VWO5 [#2] by r2SCAN+U, with HSE06's ε∞ -> static birefringence 1.29